Calculated properties

NaLiTaNbO6 (C2, No. 5) was studied in GGA-PBE (remark: doubtful: the cell and its end members may not have kept one structure), where its energy of mixing from Li2TaNbO6 and Na2TaNbO6 in the C2 structure equals -4.983 meV/atom.